When a Pb dopant on an Al site in YAG (Y3Al5O12) (space group Ia-3d, #230) (substitutional site 16a, coordination number 6 with O ligands, mean bond length at the site 1.92 Å) is calculated with G0W0 from r2SCAN + r2SCAN relaxation energies (remark: spin-orbit coupling matters here, and is left out; the host's gap may be too narrow; not converged with the cell's size; not checked against measurements), the (+1/-1) CTL above the VBM is 4.13 eV. When Bi on Se's site in zinc-blende ZnSe (space group F-43m) is calculated with DD-RSH-CAM (remark: spin-orbit coupling matters here, and is left out; this method missed its lab check), the (+3/+1) CTL above the VBM is 0.36 eV, the (+3/+1) CTL below the CBM is 2.72 eV, the (+1/0) CTL above the VBM is 1.02 eV, the (+1/0) CTL below the CBM is 2.06 eV, the (0/-1) CTL above the VBM is 1.60 eV and the (0/-1) CTL below the CBM is 1.48 eV. When tantalum adatom on a free-standing trigonal-prismatic (2H) MoS2 monolayer is calculated with dielectric-dependent range-separated hybrid r2SCAN (remark: the adatom has sunk in, nearly as a split interstitial; the same atoms are lower as another defect; such values missed their lab check), the (0/-1) CTL above the VBM is 2.38 eV, the (0/-1) CTL below the CBM is 0.37 eV and the vacuum-aligned ε(0/-1) is -4.27 eV. When a N dopant on an O site in zircon-type HfSiO4 (spin state with total moment 1 μB for defect charge +4 and 2 μB for defect charge +3) is calculated with DFT-r2SCAN (remark: it has rearranged away from the named sites; the same atoms are lower as another defect; one charge is never the lowest (negative U); the spin is unsure; this method missed its lab check), the (+4/+3) CTL above the VBM is 1.97 eV and the (+4/+3) CTL below the CBM is 4.02 eV.